Simulation summary

With MACE-MPA-0 (machine-learned potential), we obtain for MgMnCu2N (P4/mmm) (remark: not the ground state) a frequency of the lowest Γ-point optical mode (negative values denote imaginary frequencies) of 60.63 cm⁻¹.
Calculations on Ca3SrNb2O9 (P-3m1) with PBEsol yield a frequency of the lowest Γ-point optical mode (negative values denote imaginary frequencies) of -231.6 cm⁻¹.